Calculated properties

Hf2Pd4ScSi4 [Immm]
functional: DFT (r2SCAN)
Drude plasma energy ħΩ_p: 2.52 eV
root mean square (RMS) electron velocity on the Fermi surface: 2.90 ×10⁵ m/s
λ × ρ0: 27.2 ×10⁻¹⁶ Ω m²
smallest intraband plasma frequency: 1.98 eV
ħω_p (max): 3.14 eV
ρ0λ along the best axis: 20.2 ×10⁻¹⁶ Ω m²

AgPd4V [Pmmm]
functional: DFT (r2SCAN)
Drude plasma energy ħΩ_p: 3.31 eV
root mean square (RMS) electron velocity on the Fermi surface: 3.22 ×10⁵ m/s
λ × ρ0: 16.0 ×10⁻¹⁶ Ω m²
smallest intraband plasma frequency: 2.73 eV
ħω_p (max): 4.13 eV
ρ0λ along the best axis: 12.3 ×10⁻¹⁶ Ω m²

Ca2Pd9Sc [P4/mmm]
functional: DFT (r2SCAN)
Drude plasma energy ħΩ_p: 4.02 eV
root mean square (RMS) electron velocity on the Fermi surface: 3.87 ×10⁵ m/s
λ × ρ0: 14.5 ×10⁻¹⁶ Ω m²
smallest intraband plasma frequency: 3.87 eV
ħω_p (max): 4.10 eV
ρ0λ along the best axis: 14.3 ×10⁻¹⁶ Ω m²

Ta4Mo [I4/m]
functional: DFT (r2SCAN)
Drude plasma energy ħΩ_p: 6.00 eV
root mean square (RMS) electron velocity on the Fermi surface: 4.86 ×10⁵ m/s
λ × ρ0: 6.96 ×10⁻¹⁶ Ω m²
smallest intraband plasma frequency: 5.32 eV
ħω_p (max): 7.17 eV
ρ0λ along the best axis: 4.91 ×10⁻¹⁶ Ω m²

CoMn2Te4 [C2/m]
functional: DFT (r2SCAN)
Drude plasma energy ħΩ_p: 3.85 eV
root mean square (RMS) electron velocity on the Fermi surface: 6.07 ×10⁵ m/s
λ × ρ0: 21.5 ×10⁻¹⁶ Ω m²
smallest intraband plasma frequency: 3.55 eV
ħω_p (max): 4.34 eV
ρ0λ along the best axis: 17.9 ×10⁻¹⁶ Ω m²

AgGa6 [P4/mmm]
functional: DFT (r2SCAN)
Drude plasma energy ħΩ_p: 8.35 eV
root mean square (RMS) electron velocity on the Fermi surface: 12.2 ×10⁵ m/s
λ × ρ0: 9.07 ×10⁻¹⁶ Ω m²
smallest intraband plasma frequency: 7.44 eV
ħω_p (max): 8.77 eV
ρ0λ along the best axis: 8.31 ×10⁻¹⁶ Ω m²

InPd2Y5 [I4/mcm]
functional: DFT (r2SCAN)
Drude plasma energy ħΩ_p: 2.11 eV
root mean square (RMS) electron velocity on the Fermi surface: 2.17 ×10⁵ m/s
λ × ρ0: 26.5 ×10⁻¹⁶ Ω m²
smallest intraband plasma frequency: 2.07 eV
ħω_p (max): 2.20 eV
ρ0λ along the best axis: 25.0 ×10⁻¹⁶ Ω m²

PtCuAl4 [P4/mmm]
functional: DFT (r2SCAN)
Drude plasma energy ħΩ_p: 7.44 eV
root mean square (RMS) electron velocity on the Fermi surface: 10.3 ×10⁵ m/s
λ × ρ0: 9.49 ×10⁻¹⁶ Ω m²
smallest intraband plasma frequency: 6.87 eV
ħω_p (max): 7.71 eV
ρ0λ along the best axis: 8.76 ×10⁻¹⁶ Ω m²

Sc6Ni5Ru [Cmmm]
functional: DFT (r2SCAN)
Drude plasma energy ħΩ_p: 4.94 eV
root mean square (RMS) electron velocity on the Fermi surface: 4.85 ×10⁵ m/s
λ × ρ0: 10.3 ×10⁻¹⁶ Ω m²
smallest intraband plasma frequency: 4.44 eV
ħω_p (max): 5.28 eV
ρ0λ along the best axis: 9.10 ×10⁻¹⁶ Ω m²

RhSrZn [Pnma]
functional: DFT (r2SCAN)
Drude plasma energy ħΩ_p: 3.54 eV
root mean square (RMS) electron velocity on the Fermi surface: 4.95 ×10⁵ m/s
λ × ρ0: 20.3 ×10⁻¹⁶ Ω m²
smallest intraband plasma frequency: 2.98 eV
ħω_p (max): 3.86 eV
ρ0λ along the best axis: 17.3 ×10⁻¹⁶ Ω m²

IrPd2Sn4 [R-3m]
functional: DFT (r2SCAN)
Drude plasma energy ħΩ_p: 6.03 eV
root mean square (RMS) electron velocity on the Fermi surface: 9.45 ×10⁵ m/s
λ × ρ0: 13.0 ×10⁻¹⁶ Ω m²
smallest intraband plasma frequency: 4.23 eV
ħω_p (max): 6.75 eV
ρ0λ along the best axis: 10.4 ×10⁻¹⁶ Ω m²

Ni6PdY12 [Im-3]
functional: DFT (r2SCAN)
Drude plasma energy ħΩ_p: 1.40 eV
root mean square (RMS) electron velocity on the Fermi surface: 1.34 ×10⁵ m/s
λ × ρ0: 38.0 ×10⁻¹⁶ Ω m²
transport spin polarization: -15 %